Simulation summary

3C-SiC [F-43m], Gd on C's site, charge +3, Gd relaxed off the site, no free-carrier scattering, 1e20 defects/cm³ | r2SCAN + T-matrix and Boltzmann transport (remark: this method missed its lab check on dopants that give free carriers; may not be converged in the phonon mesh) | lattice thermal conductivity κL at room temperature in the mass-only approximation for defect scattering: 177 W/m-K
corundum (Al₂O₃), interstitial zinc atom, charge state +2, free-carrier scattering neglected, defect concentration 1 × 10²⁰ cm⁻³, directionally averaged | HSE06 (partly with r2SCAN force constants) + T-matrix and Boltzmann transport (remark: the same calculation in r2SCAN missed its lab check on dopants that give free carriers; the defect's scattering is probably a little low) | LTC at room temperature with the defect modelled as massless and altering only the interatomic force constants: 29.6 W/m-K